First-principles data

r²SCAN run on rhombohedral GaSbTeZn (R3m) (remark: without LO-TO splitting) finished: highest phonon wavenumber at q = 0 (without LO–TO splitting) = 224 1/cm
PET-MAD-S 1.6 (machine-learned potential) run on Nb4VGe (Amm2) (remark: doubtful: the cell is unstable against strain in DFT) finished: K_0 = 151 GPa
MACE-MPA-0 (machine-learned potential) run on cubic PtRhSi (F-43m) finished: K_0 = 204 GPa
PET-OMAD-S (machine-learned potential) run on trigonal AlGaSb2 (P3m1) finished: elastic stiffness c44 = 22.57 GPa, isotropic Poisson ratio (VRH) = 0.271, theoretical Vickers hardness (H_v, empirical model) = 3.973 GPa, speed of sound (longitudinal, polycrystalline) = 4.135 km s⁻¹, transverse acoustic velocity v_T in polycrystalline form = 2.317 km s⁻¹, θ_D from the mean sound velocity = 250.4 K [experiment: Al0.5Ga0.5Sb (alloy, F-43m): Knoop hardness = 335 kgf/mm² (polycrystal)]
GW (G0W0 from HSE06) run on chalcopyrite copper indium sulfide finished: theoretical lowest direct band-gap energy E_dir = 1.042 eV [experiment: band gap = 1.5 eV (chalcopyrite)]
r²SCAN run on triclinic AlGaHgSSeTe2 (P1) (remark: doubtful) finished: CBM effective mass = 0.20 m0
r²SCAN run on tetragonal Pd2Ta5 (I4/mmm), +2.4% biaxial strain in the (001) plane, other dimensions held finished: lowest Γ-point phonon frequency excluding acoustic modes (imaginary reported as negative) = 61.15 1/cm
MS-B86bl run on Cr2Mn3Al (P4/mmm), -1.5% biaxial strain in the (001) plane finished: DOS within ~0.2 eV of E_F = 0.473 states/eV per atom, energy difference ΔE with respect to the unstrained lattice = 9.536 meV atom⁻¹, average in-plane normal stress (+ tensile, − compressive) = -8.574 GPa
HSE run on tetragonal AlInS2 (I4/mcm) finished: elastic stiffness c44 = 26.33 GPa, isotropic Poisson ratio (VRH) = 0.216, speed of sound (longitudinal, polycrystalline) = 4.434 km s⁻¹, transverse acoustic velocity v_T in polycrystalline form = 2.667 km s⁻¹, θ_D from the mean sound velocity = 309.2 K
PET-OMAD-S (machine-learned potential) run on rhombohedral Ga5In3Sb8 (R3m) (remark: without LO-TO splitting) finished: highest phonon wavenumber at q = 0 (without LO–TO splitting) = 210 1/cm
r²SCAN run on Ta2TiVN4 (P4mm) finished: heat of formation = -1.3 eV atom⁻¹
PET-MAD-S 1.6+D3(BJ) (machine-learned potential) run on Y4Se3SCl4 (Fmm2), +0.75% shear strain between [100] and [001] finished: energy difference ΔE with respect to the unstrained lattice = 0.028 meV atom⁻¹, τ = 0.048 GPa
r²SCAN run on rhombohedral Ag2Cl6PbSr (R-3) finished: lowest Γ-point phonon frequency excluding acoustic modes (imaginary reported as negative) = 38.12 1/cm, mean high-frequency relative permittivity = 3.369, orientationally averaged refractive index in the long-wavelength limit = 1.836, signed birefringence (n_ε − n_ω) = 0.044
PET-OMat-S (machine-learned potential) run on Mg4AuIn (I422) finished: heat of formation = -0.2 eV atom⁻¹
SOGGA run on trigonal BrCa2H3 (P-3m1) finished: static relative permittivity = 14
GGA-PBEsol run on tetragonal GeS4V (I41md) finished: DOS within ~0.4 eV of E_F = 0.484 states/eV per atom, highest phonon frequency at q = 0 for the cell used in the calculation = 414.9 1/cm
GGA-PBEsol run on monoclinic AlGa3N2P2 (Cm), +1.5% uniaxial strain along [010] finished: energy difference ΔE with respect to the unstrained lattice = 1.949 meV atom⁻¹, σ_uniaxial (tensile > 0) = 2.725 GPa
r²SCAN run on orthorhombic Ba2CoO3 (Immm) finished: V/N = 17 Å³ per atom
r²SCAN run on orthorhombic Cd2Hg2SeTe3 (Amm2) finished: lowest Γ-point phonon frequency excluding acoustic modes (imaginary reported as negative) = 17.82 1/cm, mean κ_lat (T = 300 K) = 0.916 W/mK, average lattice thermal conductivity of the isotopically pure crystal at room temperature = 0.918 W/mK
r²SCAN run on tetragonal CaLi2Sr3 (P4/mmm) finished: V/N = 43 Å³ per atom
r²SCAN+SOC run on tetragonal LuMn3Ti2 (P4/mmm) (remark: doubtful) finished: net magnetization = 0.8 μ_B/atom
GGA-PBEsol run on Ba2RuBO6 (Fm-3m) (remark: not the ground state) finished: DOS within ~0.2 eV of E_F = 0.448 states/eV per atom, near-E_F spin polarization = 9.00 %, largest local magnetic moment (spin contribution) = 1.033 μB
WC run on tetragonal KMgNaTe2 (I-4m2) finished: theoretical bandgap = 1.7 eV
r²SCAN run on tetragonal CsI3Li2 (P-4m2), at 4 GPa finished: theoretical bandgap = 4.5 eV